With DFT-PBE, we obtain for the neutral point defect v_Se (next to 3 Mg and 1 Zn) in ordered Mg₀.₅Zn₀.₅Se in P3m1, trigonal (supercell of 36 atoms) a mean outward shift of the defect site's first shell of neighbours of -0.343 Å and a largest shift of a host atom of 0.760 Å.